Simulation summary

Mn at the Σ11 (332)[1-10] symmetric tilt grain boundary in fcc Cu, occupying Cu lattice sites, 3.34 solutes per nm²
functional: LDA + Landauer transport
remark: the same calculation in r2SCAN missed its lab check on pure metals' clean boundaries; the functionals differ widely on the added resistance; what a magnetic solute adds depends strongly on the functional; may not be converged
added area-specific resistance vs. the undoped boundary: 0.106 fΩ m²
RA: 0.284 fΩ m²
mean reflection coefficient for electrons: 24.2 %
area-normalized Landauer conductance: 0.8520 ×10¹⁵ S/m²

cubic molybdenum (Im-3m), freestanding 0.46-nm-thick (111)-oriented thin film, [10-1] transport, 5 ML slab, 300 K
functional: RPBE on rescaled r²SCAN geometries
remark: not checked against measurements; very sensitive to the Fermi level
ballistic conductance per unit width at E − E_F = -0.2 eV: 3.99 G₀/nm
ballistic conductance per unit width at E − E_F = -0.1 eV: 4.62 G₀/nm
ballistic conductance per unit width at E − E_F = +0.1 eV: 1.02 G₀/nm
ballistic conductance per unit width at E − E_F = +0.2 eV: 1.31 G₀/nm

tetragonal (P42/nmc) HfO2 with Ce on 6.25% of the cation sites, with the dopants filling adjacent cation planes in turn, normal to the polar phase's c axis, stress-free, Hf30Ce2O64 cell
functional: HSE06 on r²SCAN+rVV10 geometries
remark: the same calculation in r2SCAN+rVV10 missed its lab check
energy relative to the polar orthorhombic Pca2_1 phase: 61.8 meV per formula unit

Pca2₁ HfO₂ with 6.25% Gd on cation sites, compensated by vacancies on 1.56% of O sites, stress-free, one Hf₃₀Gd₂O₆₃ SQS, most favourable unconstrained ferroelectric reversal path identified in a cell of 32 f.u.
functional: r²SCAN
remark: not checked against measurements
polarisation switching barrier: 54.5 meV per formula unit

adsorbed cyclic CH₂CH₂CH₂CH₂CH on the Al₃Sc(111) surface exposing both Al and Sc
functional: rev-vdW-DF2
remark: this method missed its lab check
E_f (vs. CH₄(g), H₂(g)): 3.53 eV

amorphous Al₂O₃ with a surface fluorine density of 7.2 nm⁻², surface Al atom (bonded to F and 3 O, and to O of the adsorbate; 1.5 Å below the adsorbate-free surface's top heavy atom) beside intact adsorbed acetylacetone (enol), coverage 0.90 × 10¹⁴ cm⁻²
functional: r²SCAN ΔSCF on r²SCAN+rVV10 geometries
remark: its lab check passed, but had no case like this; one small patch, and a learned potential made the glass; the surface is metastable, as it has a lower form; its calibration, in a metal, may not carry over
E_B(Al 2p3/2) (adsorbate-free surface E_vac = 0, calibrated to one experimental line): 81.70 eV

gaseous tetraethylgermane (GeEt4), Ge atom (bonded to 4 C), isolated molecule
functional: PBEsol ΔSCF on r²SCAN+rVV10 geometries
remark: a 3p hole stands in for the 3d one
Ge 3d5/2 binding energy (referenced to the vacuum level, calibrated to one measured line): 34.95 eV
Ge 3d5/2 chemical shift referenced to the germanium atom bonded to 4 H in the free GeH₄ molecule: -1.90 eV

aqueous conversion of [Fe(C2H7NO)(H2O)5]³⁺ (octahedral, sextet, ligand bound by 1 alcohol O, protonated at amine N) to [Fe(C2H8NO)(OH)(H2O)4]³⁺ (octahedral, sextet, ligand bound by 1 alcohol OH, protonated at amine N and coordinated alcohol O), balanced by liquid water; ligand, in any protonation state: ethanolamine
functional: PBE0-D3(BJ)/SMD//B3LYP-D4 with no outer waters
remark: not checked against measurements
standard Gibbs energy change at 25 °C: 4.0 kJ mol⁻¹

reaction Me-amd* → CH3CNCH3* + CH3N* on Al-terminated RuAl(100), Me-amd: N,N'-dimethylacetamidinate
functional: optB88-vdW//rev-vdW-DF2
remark: the same calculation in rev-vdW-DF2 missed its lab check
transition-state energy relative to the adsorbed reactant: 1.10 eV

the gas-phase ion-pair formation e⁻ + SnH2(NH2)2 → SnH(NH2)2⁺ + H⁻ + e⁻
functional: ωB97M-V//ωB97X-D3(BJ)
remark: not checked against measurements
thermodynamic threshold (T = 0 K): 8.89 eV

perovskite BaTiO3, (111) film at -2% biaxial strain, space group R3m
functional: PBEsol
remark: not checked against measurements
frequency of the lowest optical mode at Γ in the 20-atom cell without LO-TO splitting: 105 1/cm
highest zone-centre optical phonon frequency in the 20-atom cell without LO-TO splitting: 788 1/cm

Si–Ar pair (neutral atoms, isolated), spin-polarized (unrestricted), lowest state found
functional: scalar-relativistic r²SCAN
remark: spin-contaminated, so the true ground state's may differ
net number of unpaired spins at a separation of 0.45 Å: 0.00
net number of unpaired spins at a separation of 0.5 Å: 0.00
net number of unpaired spins at a separation of 0.6 Å: 0.00
net number of unpaired spins at a separation of 0.7 Å: 0.00
net number of unpaired spins at a separation of 0.8 Å: 0.00

a-HfO₂ with a surface OH coverage of 6.7 per nm², reaction [C4H9S]* + Hf(MeCp)2Me(OMe) → Me* + [C4H9S]Hf(MeCp)2(OMe) (Hf(MeCp)2Me(OMe) = methoxo(methyl)bis(methylcyclopentadienyl)hafnium) at a full inhibitor layer of butanethiol (bound by BuSH + OH* → C4H9S* + H2O; 3.3 per nm²), A = 1.19 nm², P = 10 Pa
functional: transition-state theory on ωB97M-V//r²SCAN+rVV10
remark: not checked against measurements; one patch of a glass that a learned potential made; with estimated vibrations
log10 of the site-normalized net reaction rate in s⁻¹ at 150 °C, with competing channels neglected: -9.5
log10 of the site-normalized net reaction rate in s⁻¹ at 250 °C, with competing channels neglected: -8.6
log10 of the site-normalized net reaction rate in s⁻¹ at 350 °C, with competing channels neglected: -7.9

gaseous POF2, name: difluorooxophosphorus
functional: binary-encounter-Bethe (BEB) theory on Hartree-Fock orbitals with an ωB97M-V threshold
remark: not checked against measurements
σ_ion (total, electron impact, 12 eV): 0.0234 Å²
σ_ion (total, electron impact, 15 eV): 0.172 Å²
σ_ion (total, electron impact, 20 eV): 0.762 Å²
σ_ion (total, electron impact, 30 eV): 2.38 Å²
σ_ion (total, electron impact, 50 eV): 4.26 Å²
σ_ion (total, electron impact, 70 eV): 5.05 Å²

bare W(110), reaction MoCl5 → MoCl4* + Cl* at a full inhibitor layer of 1-hexene (bound by BuCHCH2 → C6H11* + ½ H2; 3.4 per nm²), 1.48 nm² cell, gas at 10 Pa
functional: transition-state theory on optB88-vdW//r²SCAN+rVV10
remark: not checked against measurements; from a constrained structure, not a true saddle; other bonds change too; the adsorbed precursor is ionized, so this holds only at about one per cell; the inhibitors move aside, over an unknown barrier; the rate leaves out the wait in a deeper state, so may be far too fast; the top may be a constrained point on the way into the layer; with estimated vibrations
log10 of the site-normalized net reaction rate in s⁻¹ at 250 °C, with competing channels neglected: 3.2
log10 of the site-normalized net reaction rate in s⁻¹ at 400 °C, with competing channels neglected: 4.1
log10 of the site-normalized net reaction rate in s⁻¹ at 550 °C, with competing channels neglected: 4.0

C-type yttria, Zr atom occupying an Y lattice site (Zr_Y), lattice site of multiplicity 8 and Wyckoff letter a, bonded to 6 O, bond lengths averaging 2.28 Å
functional: HSE06
remark: a lower state may be missing; this method missed its lab check on levels
zero-phonon line for hole capture in charge state 0: 5.05 eV
d_FC (hole capture, initial charge state 0): 1.21 eV
average vibrational quantum for hole capture by a center of charge 0: 57 meV
lower limit of the Huang-Rhys parameter for hole capture at q = 0: 21.2
crossing-point barrier for nonradiative multiphonon hole capture by the center in charge state 0: 3.05 eV
PL peak position for radiative hole capture by the 0 charge state: 3.84 eV